Computed values

Q: What does RPBE ΔSCF on r2SCAN+rVV10 geometries give for a Si atom (bonded to 2 H and 2 Cl, and to Ti and 2 Si of the surface) of intact adsorbed SiH2Cl2 on bare C54-TiSi2(001) (coverage 0.64 per nm²) (remark: not checked against measurements; the thin slab distorts; the surface is metastable, as it has a lower form; at best metastable, as a reacted form is lower)?
A: The work-function-corrected Si 2p3/2 BE shift (adsorbate-free surface Φ added) relative to Si coordinated by 2 H and 2 Cl in gas-phase SiH2Cl2 is -4.05 eV.